We ran a collision-limit estimate on CCSD(T)//PBE0-D3(BJ) on the gas-phase reaction SbCl2(NHMe) → SbCl2 + NHMe (remark: not checked against measurements) and found that its log₁₀ of the upper-bound high-pressure-limit rate coefficient in s⁻¹ at 200 °C is -10.0, its log₁₀ of the upper-bound high-pressure-limit rate coefficient in s⁻¹ at 300 °C is -5.0 and its log₁₀ of the upper-bound high-pressure-limit rate coefficient in s⁻¹ at 400 °C is -1.5.